With DFT-r2SCAN, we obtain for Na3RhH4 (Cmcm) a computed band gap of 1.0 eV. With DFT-r2SCAN, we obtain for Li2Mn2OSe2 (I4/mmm, No. 139) a volume of 17 Å³ per atom. Calculations on NaTi2O2 (R-3m) with DFT-r2SCAN yield a volume of 12 Å³ per atom. Calculations on LaLu3TeSe5 (P1, No. 1) with optB86b-vdW yield a formation energy of -1.8 eV per atom. Calculations on BaMnGe (P4/nmm) with DFT-r2SCAN yield a formation energy of -0.5 eV per atom. Calculations on mohite (dicopper tin trisulfide) with HSEsol yield a computed band gap of 0.8 eV. With DFT-HSE06, we obtain for Rb2VOF4 (P4mm, No. 99) a computed band gap of 3.6 eV. Calculations on Li2MnFeO4 (I-4m2, No. 119) with DFT-r2SCAN yield a formation energy of -2.0 eV per atom. Calculations on SrGeB2Se6 (P32, No. 145) with DFT-PBEsol yield a formation energy of -0.5 eV per atom. With r2SCAN+U+rVV10, we obtain for Cs4Bi2MnCl12 (R-3m, No. 166) (remark: the magnetic order is undecided) a net magnetic moment of 0.0 μB per atom. With DFT-r2SCAN, we obtain for RbNaBeF4 (P3, No. 143) an electronic permittivity by r2SCAN of 1.91. With DFT-PBE, we obtain for TiV3 (Fm-3m, No. 225) a formation energy of 0.1 eV per atom. Calculations on LiCuBr2 (R-3m) with HSE06+D3 yield a computed band gap of 4.1 eV. With r2SCAN+rVV10, we obtain for RbK4As2 (R-3m, No. 166) a density of 2.59 g/cm³, an energy above competing phases of 14 meV/atom and a cohesive energy of 1.99 eV/atom. With r2SCAN+rVV10, we obtain for ReTcBr8 (Pc) a largest atomic moment of 1.85 μB and a magnetisation of 0.00 T. Calculations on Bi2TeS (P3m1) with DFT-PBE yield a formation energy of -0.2 eV per atom.